Simulation summary

With optPBE-vdW, we obtain for the (110) surface of cubic LaYPdCu (F-43m, cubic) (5.0 Å film) a work function of 2.92 eV.
Calculations on the (11-20) surface of Ru3Ni (P-6m2) (4.0 Å film) with HISS yield a work function of 4.31 eV.
Calculations on the (0001) surface of hexagonal VSn2 (P6_422, hexagonal) (4.9 Å film) with HSEsol yield a work function of 4.30 eV.
With DFT-PBEsol, we obtain for the (010) surface of monoclinic Ca3PdNi (P2_1/m, monoclinic) (6.2 Å film) a work function of 2.78 eV.